First-principles data

La3Mg3Ir2Au [P-62m], 193Ir Mössbauer spectroscopy
functional: r2SCAN
isomeric shift of iridium referred to Ir metal: 2.24 mm/s

BaRh2Ge2 [I4/mmm]
functional: r2SCAN
Ba-5d N(E_F) per eV per Ba atom: 0.17
Rh-4d N(E_F) per eV per Rh atom: 0.20
Ge-4s N(E_F) per eV per Ge atom: 0.031
Ge-4p N(E_F) per eV per Ge atom: 0.20

NaLaSiS4 [P2_1]
functional: r2SCAN
splitting of the top two valence bands: 0.04 eV

MgRh2Si [P4/mmm]
functional: r2SCAN
G: 62.0 GPa
E-modulus: 164 GPa
lateral contraction ratio ν: 0.32
ρ: 7.86 g/cm³
inverse volume compressibility: 137 GPa
universal anisotropy index (5G_V/G_R + K_V/K_R − 6): 3.4

dihafnium silicide [P-62m]
functional: r2SCAN
abs. cross section per particle volume (small sphere in water, 400–700 nm): 16 μm²/μm³
abs. cross section per particle volume (small sphere in water, 700–1350 nm): 3.5 μm²/μm³

Sc3MnRh4 [R-3m]
functional: r2SCAN
G: 69.6 GPa
E-modulus: 182 GPa
lateral contraction ratio ν: 0.30
ρ: 7.86 g/cm³
inverse volume compressibility: 155 GPa
universal anisotropy index (5G_V/G_R + K_V/K_R − 6): 0.00

Zr5Ga2Si [I4/mcm]
functional: r2SCAN
first-neighbor distance r(Ga–Ga): 2.59 Å
NN Zr–Ga separation: 2.79 Å
NN Zr–Si separation: 2.93 Å

Mg9Sn5 [R-3]
functional: HSE06
theoretical electronic band gap: 0.00 eV

HgAs2 [C2/m]
functional: r2SCAN+rVV10
imaginary dielectric function ε_2 (interband only) at 0.5 eV: 0.00
imaginary dielectric function ε_2 (interband only) at 0.75 eV: 0.00
imaginary dielectric function ε_2 (interband only) at 1 eV: 0.01
imaginary dielectric function ε_2 (interband only) at 1.25 eV: 1.6
imaginary dielectric function ε_2 (interband only) at 1.5 eV: 5.8
imaginary dielectric function ε_2 (interband only) at 2 eV: 11

C4H9N3O6 [P1]
functional: r2SCAN+rVV10
ΔE_f: -0.57 eV per atom

Au3Sb [Pnma]
functional: r2SCAN
average atomic basin volume of gold from Bader analysis: 20.6 Å3
average atomic basin volume of antimony from Bader analysis: 21.4 Å3

Tl2Mn2TiSe4 [C2/m]
functional: r2SCAN
electron effective mass m_n* (density of states): 2.3 mₑ
300 K effective density of conduction-band states N_C: 8.8e+19 cm^-3
E(next same-spin CB) − E(lowest CB): 0.11 eV
effective hole mass: 2.4 mₑ
valence band DOS mass: 5.8 mₑ
effective valence band density of states (300 K): 3.5e+20 cm^-3

Y2Ag3Cd3 [R3m]
functional: r2SCAN
unscreened free-carrier plasma energy ħω_p: 4.43 eV
minimum principal-axis bare plasma energy ħω_p,min: 4.36 eV
energy of the lowest plasmon mode: 10.62 eV
−ε′/ε″ (633 nm): 0.80
percentage of solar radiation absorbed by an opaque slab: 39 %
T_lum (film thickness 10 nm): 45 %

Ti6Pd5Pt [Immm]
functional: r2SCAN
average volume per atom: 15.4 Å3/atom

Cu2ZnSiSe3S [Cm]
functional: r2SCAN
bulk modulus K: 76 GPa

CaCu4Zn [F-43m]
functional: r2SCAN
reflectance at 450 nm: 55 %
reflectance at 550 nm: 63 %
reflectance at 633 nm: 62 %
reflectance at 650 nm: 61 %